Computed values

Calculations on VSi (P213) with DFT-r2SCAN yield a total magnetic moment per atom of 0.00 Bohr magnetons per atom.
Calculations on ReMnB4 (P-6m2) with DFT-r2SCAN yield a total magnetic moment per atom of 0.00 Bohr magnetons per atom.
Calculations on RbTiTe2 (C2/m) with DFT-r2SCAN (remark: the magnetic order is undecided) yield a total magnetic moment per atom of 0.00 Bohr magnetons per atom.
Calculations on MnGeO3(TeO3) (P3) with r2SCAN+U+rVV10 yield a total magnetic moment per atom of 0.00 Bohr magnetons per atom.
Calculations on CoGeMo2Se6 (P-3m1) with r2SCAN+rVV10 yield a total magnetic moment per atom of 0.00 Bohr magnetons per atom.
Calculations on LaNbSn2 (Amm2) with DFT-r2SCAN yield a total magnetic moment per atom of 0.00 Bohr magnetons per atom.
With r2SCAN+U, we obtain for CaLaMgTaO6 (P21) a total magnetic moment per atom of 0.00 Bohr magnetons per atom.
With DFT-HSE06, we obtain for MnGa(AsO4)2 (I-4) (remark: the magnetic order is undecided) a total magnetic moment per atom of 0.33 Bohr magnetons per atom.
Calculations on MgZnMo2N4 (Pm) with DFT-r2SCAN yield a total magnetic moment per atom of 0.00 Bohr magnetons per atom.
With r2SCAN+rVV10, we obtain for AuSiNS (Pccn) a total magnetic moment per atom of 0.00 Bohr magnetons per atom.
Calculations on In2SiTe5 (Imm2) with r2SCAN+rVV10 yield a total magnetic moment per atom of 0.00 Bohr magnetons per atom.
Calculations on Ni5B3 (Pnma) with DFT-r2SCAN yield a total magnetic moment per atom of 0.00 Bohr magnetons per atom.
With r2SCAN+rVV10, we obtain for Cs2ErInBr4Cl2 (P21/c) (remark: 4f moments left out) a total magnetic moment per atom of 0.00 Bohr magnetons per atom.
Calculations on Al2W3N6 (Cm) with DFT-r2SCAN yield a total magnetic moment per atom of 0.00 Bohr magnetons per atom.
Calculations on Ta5Ge (P2/m) with DFT-r2SCAN yield a total magnetic moment per atom of 0.00 Bohr magnetons per atom.
Calculations on Ni6Ir (C2/c) with DFT-r2SCAN yield a total magnetic moment per atom of 0.75 Bohr magnetons per atom.
Calculations on Al3TiO5N (P1) with DFT-r2SCAN yield a total magnetic moment per atom of 0.00 Bohr magnetons per atom.
With r2SCAN+rVV10, we obtain for Hg2Zn3Te5 (P-6m2) a total magnetic moment per atom of 0.00 Bohr magnetons per atom.
With DFT-r2SCAN, we obtain for Be2TeSe (I-42d) a total magnetic moment per atom of 0.00 Bohr magnetons per atom.
With DFT-r2SCAN, we obtain for TaOs3 (Pm-3m) a total magnetic moment per atom of 0.00 Bohr magnetons per atom.
Calculations on TiNbN2 (P63/mmc) with DFT-r2SCAN (remark: the magnetic order is undecided) yield a total magnetic moment per atom of 0.04 Bohr magnetons per atom.
Calculations on LiAc2AgAs2Te (R3m) with r2SCAN+rVV10 yield a total magnetic moment per atom of 0.00 Bohr magnetons per atom.
With DFT-r2SCAN, we obtain for CaAl2P2Te (R3m) a total magnetic moment per atom of 0.00 Bohr magnetons per atom.
With DFT-r2SCAN, we obtain for Ca4SnO5 (C2/m) a total magnetic moment per atom of 0.00 Bohr magnetons per atom.
Calculations on Eu3Cu2Se4 (R-3m) with DFT-HSE06 (remark: the magnetic order is undecided) yield a total magnetic moment per atom of 2.33 Bohr magnetons per atom.
With r2SCAN+U, we obtain for RbLiFe2O4 (P21) a total magnetic moment per atom of 0.00 Bohr magnetons per atom.
Calculations on Co2IrSn (P-3) with DFT-r2SCAN (remark: the magnetic order is undecided) yield a total magnetic moment per atom of 0.94 Bohr magnetons per atom.
Calculations on La3Ni2B2N3 (I4/mmm) with DFT-r2SCAN yield a total magnetic moment per atom of 0.00 Bohr magnetons per atom.
With DFT-r2SCAN, we obtain for TiMo4Mn3 (R-3m) a total magnetic moment per atom of 0.46 Bohr magnetons per atom.
With DFT-r2SCAN, we obtain for CaYTiNbO6 (Cc) a total magnetic moment per atom of 0.20 Bohr magnetons per atom.
Calculations on HfO(NO3)2 (I-4) with r2SCAN+rVV10 yield a total magnetic moment per atom of 0.00 Bohr magnetons per atom.
Calculations on Fe4V3O12 (R-3) with r2SCAN+U yield a total magnetic moment per atom of 0.00 Bohr magnetons per atom.